PBEsol+U+SOC run on PrLi₃Sb₂(101̄0) slab in P3̄m1, film 3.9 angstroms in thickness finished: magnetic moment = 0.3 μB/atom
LDA run on NiCu₂V in I4̄m2 finished: magnetic moment = 0.2 μB/atom
r2SCAN run on Ir₂LaO₆ in P3̄1m finished: magnetic moment = 0.3 μB/atom
r2SCAN run on RhRu₅Ta₆, (100)-oriented film, ~12 Å thick ({110} of the parent tetragonal lattice), outermost Ru replaced by Fe finished: magnetic moment = 0.2 μB/atom
HSE06 run on AuMn₄C₂As in P6̄m2 finished: magnetic moment = 1.5 μB/atom
LDA run on MoCsO₃(1 1 0) slab in P2₁/m, film 8.0 angstroms in thickness finished: magnetic moment = 0.2 μB/atom
PBEsol run on Cu₂AgNi(112̄0) slab in R3̄m, film 5.2 angstroms in thickness finished: magnetic moment = 0.1 μB/atom
PBEsol run on NiCr₅S₈ in P1̄ (remark: not the ground state) finished: magnetic moment = 0.8 μB/atom
r2SCAN run on PtPu in Cmcm finished: magnetic moment = 2.6 μB/atom [expt.: saturation moment per atom = 0.1 μB (CrB type, approximate, magnetization)]
r²SCAN+rVV10 run on IrFe₇ in I4/mmm finished: magnetic moment = 2.5 μB/atom
SOGGA run on double perovskite Ca2FeOsO6 in P21/c, (010) surface, 11.0 Å film (remark: doubtful) finished: magnetic moment = 0.2 μB/atom
LDA+SOC run on Cr₂SbTe₆(112̄0) slab in P3̄1m, film 3.5 angstroms in thickness (remark: not the ground state) finished: magnetic moment = 0.8 μB/atom